Relaxed structures from a DFT study of Bi at the coincidence interface of Mo(001) with TiN(001)

They can include metastable forms and reference structures, such as a clean host or a free molecule. Learned potentials proposed many of the starting structures, and made any amorphous part.

A periodic cell (BiMo73N36Ti36), relaxed in r2SCAN with the first 26 atoms held:
146
Lattice="6.3013 6.3013 0 -6.3013 6.3013 0 -0.3913 -0.3913 23.6406" pbc="T T T"
Ti 0.128 2.231 19.224
N -2.032 6.373 19.151
Ti 2.118 4.221 19.257
N -4.114 4.291 19.339
Ti 0.077 6.375 19.267
Ti -2.03 8.482 19.267
Ti 2.101 8.51 19.252
Ti 0.106 10.506 19.252
Ti -2.035 4.213 19.351
N 0.045 4.298 19.352
N 4.235 4.281 19.358
N 2.178 6.338 19.358
Ti -4.191 6.37 19.351
Ti 4.269 6.372 19.354
N 0.043 8.448 19.354
N -4.107 8.45 19.352
N 0.029 0.049 19.465
N -2.054 2.132 19.465
Mo -3.588 4.816 21.495
Mo -0.289 4.812 21.5
Mo 2.977 5.08 21.509
Mo -3.592 8.115 21.5
Mo -0.277 8.128 21.508
Mo -0.518 1.585 21.584
Mo 3.044 7.966 21.555
Mo -0.438 11.449 21.555
Mo 0.059 2.179 0.967
Mo -3.095 5.324 0.953
Mo 0.047 5.328 0.95
Mo 3.185 5.303 0.955
Mo -3.089 8.467 0.95
Mo 0.039 8.459 0.954
Mo 3.183 8.474 0.973
Mo 0.056 11.601 0.971
Mo 1.621 3.748 2.486
Mo -1.532 3.752 2.494
Mo -4.673 6.893 2.482
Mo -1.527 6.897 2.47
Mo 1.614 6.892 2.494
Mo 4.768 6.893 2.541
Mo -1.533 10.039 2.491
Mo 1.617 10.042 2.496
Mo 0.041 2.176 4.07
Mo -3.108 5.323 4.085
Mo 0.042 5.331 4.091
Mo 3.187 5.323 4.089
Mo -3.102 8.476 4.089
Mo 0.041 8.47 4.104
Mo 3.183 8.473 4.101
Mo 0.04 11.614 4.096
Mo -1.548 3.759 5.617
Mo 1.626 3.766 5.621
Mo -4.683 6.894 5.588
Mo -1.539 6.902 5.625
Mo 4.746 6.888 5.638
Mo -1.533 10.05 5.642
Mo 1.612 10.052 5.633
Mo 1.617 6.897 5.657
Mo 0.001 2.215 7.115
Mo -3.099 5.315 7.198
Mo 3.185 5.327 7.23
Mo 0.041 5.365 7.238
Mo -3.079 8.483 7.218
Mo 0.039 8.473 7.229
Mo 3.151 8.473 7.239
Mo 0.032 11.597 7.218
Mo -4.857 7.071 8.504
Mo -1.428 3.646 8.715
Mo 1.49 3.632 8.723
Mo -1.574 6.828 8.747
Mo 4.887 7.028 8.727
Mo 1.688 10.091 8.746
Mo -1.638 10.157 8.781
Mo 1.736 6.779 8.851
Mo 0.099 8.417 10.038
Mo -0.037 2.244 10.498
Mo 0.04 5.752 10.689
Bi -3.913 6.137 10.704
Mo 2.761 8.486 10.691
Mo -2.45 8.611 10.765
Mo -0.084 10.977 10.763
Mo -2.046 4.258 11.047
Mo 2.295 4.397 10.994
Mo 4.12 6.224 10.999
Ti 0.074 8.455 12.657
N 0.078 2.134 12.88
N 0.055 6.336 12.863
N -2.036 8.459 12.901
N 2.185 8.464 12.879
N 0.06 10.559 12.914
Ti 0.088 0.097 13.015
Ti -1.966 2.139 12.994
Ti 2.118 2.129 13.024
Ti 0.079 4.182 12.995
Ti -4.182 4.257 13.025
N 2.163 4.264 13.038
Ti -2.035 6.399 13.014
Ti 2.108 6.413 13.016
N 4.257 6.358 13.043
Ti -1.997 10.519 13.018
N -2.03 4.248 13.069
N -4.159 6.374 13.187
Ti -2.014 8.459 15.046
N 0.067 8.455 15.031
N -2.045 2.156 15.102
Ti 0.065 2.154 15.114
N -4.138 4.251 15.095
Ti -2.04 4.252 15.069
N 0.061 4.263 15.09
Ti 2.16 4.259 15.079
N -6.247 6.347 15.113
N -2.033 6.356 15.066
Ti 0.065 6.374 15.05
N 2.163 6.36 15.08
Ti 4.261 6.363 15.083
N -4.128 8.463 15.098
Ti 2.146 8.461 15.076
Ti 0.062 10.535 15.071
N -2.037 10.559 15.089
Ti -4.142 6.353 15.151
N 0.058 2.159 17.198
N -2.041 4.245 17.218
Ti -4.122 4.269 17.211
Ti 0.042 4.279 17.208
N 2.161 4.262 17.191
Ti 4.261 4.292 17.224
Ti -2.04 6.351 17.204
N 0.069 6.363 17.187
Ti 2.186 6.361 17.205
N 4.262 6.365 17.233
Ti -4.121 8.447 17.207
Ti 0.05 8.447 17.209
N -2.036 8.469 17.186
N 2.161 8.458 17.188
N 0.06 10.558 17.188
Ti 0.034 0.054 17.261
Ti -2.044 2.138 17.259
N -4.154 6.358 17.25
Mo -1.918 6.497 22.925
Mo 1.238 3.348 22.973
Mo -1.914 3.373 23.011
Mo -5.041 6.499 23.009
Mo 1.218 6.501 22.972
Mo -1.911 9.63 22.972
Mo 1.227 9.64 22.979
Mo 4.378 6.49 23.16
